When the elementary step CH2CHCHCH2O* + O* → CH2CHCCH2O* + OH* on Ru(10-15) is calculated with rev-vdW-DF2 (remark: not checked against measurements), the reaction energy E_rxn, non-interacting separate adsorbates is 0.36 eV.

We ran r2SCAN+rVV10//rev-vdW-DF2 on the elementary step *CH3CH2CH2 → *CH3CH2CH + *H over Sc/Si-terminated ScSi(010) (lattice parameters ordered c < a < b) (remark: not checked against measurements; the program warned about an electronic state) and found that its reaction energy E_rxn, non-interacting separate adsorbates is 0.84 eV.

We ran r2SCAN+rVV10 on the etch step (*Si)3SiF + CF3(g) → (*Si)2SiF(CF3) + *Si• (CF3• breaking the Si-Si back bond) on Si(111) with one F bonded to every outermost Si atom (lateral cell area of 1.15 nm²) (remark: not checked against measurements; its electronic state is in doubt) and found that its reaction energy from the separated reactants to the product is -0.14 eV.

When the reaction CH3C(CH2)NCCH2* → CH3C(CH)NCCH2* + H* on Si-terminated CoSi2(111) is calculated with rev-vdW-DF2 (remark: not checked against measurements), the reaction energy E_rxn, non-interacting separate adsorbates is -0.21 eV.

We ran rev-vdW-DF2//r2SCAN+rVV10 on the reaction [CH3S]* + HfCl4 → Cl* + [CH3S]HfCl3 at a full inhibitor layer of methanethiol (bound by MeSH → CH3S* + ½ H2; 6.1 per nm²) on clean (111) surface of copper (lateral cell area: 1.48 nm²) (remark: not checked against measurements; the separated products may be too high) and found that its ΔE, separated reactants → separated products is 0.81 eV.

We ran optB88-vdW//rev-vdW-DF2 on the reaction Si2* → 2 Si* on Si-terminated NbSi2(10-12) (remark: not checked against measurements) and found that its reaction energy E_rxn, non-interacting separate adsorbates is 0.33 eV.

When SiI3N(CH3)2* → N(CH3)2* + SiI3* on Si-terminated C54-TiSi2(111) is calculated with r2SCAN+rVV10//rev-vdW-DF2 (remark: not checked against measurements), the reaction energy E_rxn, non-interacting separate adsorbates is -0.81 eV.

We ran rev-vdW-DF2//r2SCAN+rVV10 on the reaction MoO2Br2 → MoO2Br2* (in which the surface's Si-N bond parts) on a-Si3N4 with an areal density of 4.3 per nm² for NH2 and 4.3 per nm² for NH (lateral cell area: 1.16 nm²) (remark: not checked against measurements; its edge-sharing tetrahedra may be unusually reactive; one patch of a glass that a learned potential made; the slab has a lower form) and found that its reaction energy with the products still adsorbed and the surface annealed, referenced to the separated reactants is -1.27 eV.